DFT results

- beta-Ga2O3 (C2/m), Hf–Zn complex (Hf_Ga–Zn_Ga), charge +1, spin 1/2, on the Ga site with 4 O at a mean 1.84 Å and the Ga site with 6 O at a mean 2.00 Å, about C1 symmetry, nucleus: Ga with 6 O at 1.92 to 2.06 Å, 2.02 Å from the atom with the most spin: PBEsol on HSE06 geometries (remark: the isotropic part lacks core polarization) isotropic hf interaction constant a of ⁶⁹Ga -43.0 MHz, ⁶⁹Ga anisotropic hyperfine parameter b (A∥ = a + 2b) -0.15 MHz